Simulation summary

formula & symmetry & case & method & remark & result \\
\hline
LaPb$_2$F$_7$ & #79 & element: F, temperature: 800, vacancies: 0 & PET-MAD corrected by r²SCAN, by classical dynamics & an upper limit & log10 of F's tracer diffusion coefficient (or its upper limit) at 800 K in the perfect crystal, in dynamics under a potential corrected by DFT -6.11 cm²/s; log ionic conductivity of F (or its upper limit) at 800 K in the perfect crystal -0.80 log₁₀ of S/cm \\
Rb2NiF6 & Fm-3m & - & PET-MAD corrected by r²SCAN+U, by classical dynamics & an upper limit & log10 of F's tracer diffusion coefficient (or its upper limit) at 800 K in the perfect crystal, in dynamics under a potential corrected by DFT -8.50 cm²/s; log ionic conductivity of F (or its upper limit) at 800 K in the perfect crystal -3.59 log₁₀ of S/cm \\
beta-BiF$_3$ & - & - & PET-MAD corrected by r²SCAN, by classical dynamics & an upper limit & log10 of F's tracer diffusion coefficient (or its upper limit) at 800 K in the perfect crystal, in dynamics under a potential corrected by DFT -8.64 cm²/s; log ionic conductivity of F (or its upper limit) at 800 K in the perfect crystal -3.57 log₁₀ of S/cm \\
GaPb$_2$F$_7$ & #2 & element: F, temperature: 800, vacancies: 0 & PET-MAD corrected by r²SCAN, by classical dynamics & an upper limit & log10 of F's tracer diffusion coefficient (or its upper limit) at 800 K in the perfect crystal, in dynamics under a potential corrected by DFT -6.48 cm²/s; log ionic conductivity of F (or its upper limit) at 800 K in the perfect crystal -1.47 log₁₀ of S/cm \\
YZrF7 & P42nm & element: F, temperature: 800, vacancies: 0 & PET-MAD corrected by r²SCAN, by classical dynamics & - & log10 of F's tracer diffusion coefficient (or its upper limit) at 800 K in the perfect crystal, in dynamics under a potential corrected by DFT -5.90 cm²/s; log ionic conductivity of F (or its upper limit) at 800 K in the perfect crystal -1.16 log₁₀ of S/cm; activation energy of F's diffusion in the perfect crystal, in dynamics under a potential corrected by DFT 0.30 eV \\